Compound	Space group	Case	Theory	Remark	Result	observed
SnMg3Se4	#65	-	PET-OMAD-S (machine-learned potential)	-	Hill shear modulus 33.27 GPa; modulus of elasticity (Hill average) 84.15 GPa; Voigt-Reuss-Hill Poisson ratio ν_VRH 0.265; longitudinal wave speed c_L in a polycrystal 4.654 km/s; polycrystalline transverse sound velocity 2.633 km/s; Debye temperature from elastic constants 311.4 K	-
IrLaGeN	#129	-	HSE06	-	computed energy gap 0.0 eV	-
HgCaO2	#166	uniaxial [11-20] strain of +1.5%	HSE06	-	average volume per atom 18 Å3/atom	-
In4Ba3O9	#146	-	PBEsol	doubtful	m_h* (harmonic average over directions) 1.653 m_e	-
Al2Ti	#191	-	SevenNet-l3i5 (machine-learned potential)	without LO-TO splitting	ω_max(Γ) 409 cm-1	-
ZnHg3CdTe5	#44	under an applied pressure of 2 GPa	r2SCAN+rVV10	-	average volume per atom 32 Å3/atom	-
Ba2NF	#166	under an applied pressure of 6 GPa	r2SCAN	without LO-TO splitting	ω_max(Γ) 418 cm-1	-
Ta3CN2	#38	-	MACE-MPA-0 (machine-learned potential)	-	E_f -0.8 eV atom⁻¹	-
Ca2ScSe3	Immm	-	rVV10	-	E_f -1.9 eV atom⁻¹	-
AlB3N4	Cm	+1.6% uniaxial strain along [100]	GFN1-xTB (tight binding)	doubtful: it relaxed to a cell whose proportions differ from the given one's by over 8%	strain energy 0.537 meV atom⁻¹; σ_uniaxial (tensile > 0) 1.099 GPa	-
AuGa	P-6m2	-	PET-OMat-S (machine-learned potential)	without LO-TO splitting	ω_max(Γ) 137 cm-1	-
rhombohedral NbKO3	#160	-	r2SCAN+D3(BJ)	-	minimum optical phonon frequency ω_min at the Γ point (imaginary modes negative) 188.4 cm-1; one-third of the trace of the high-frequency dielectric tensor 4.981; static refractive index n(0) averaged over directions 2.232; linear birefringence (e-ray index minus o-ray index) -0.088	NbKO3 (Amm2): electronic permittivity = 4.5 (single crystal, at 1060 nm, square of refractive index at 1.06 um), refractive index = 2.2 (single crystal, at 633 nm), size of the birefringence = 0.1478 (single crystal)
TaY3S7	#63	-	PBEsol	without LO-TO splitting	ω_max(Γ) 473 cm-1	-
VSr3PO8	#160	-	PBEsol	-	average volume per atom 13 Å3/atom	-
AgYBaSTeSe	#36	-	PBEsol	-	mean bond length at the Te site for 3-fold coordination 2.965 Å	-
Al6AsN5	P31m	-	PBEsol	-	polycrystalline transverse sound velocity 5.117 km/s; Debye temperature from elastic constants 741.2 K	-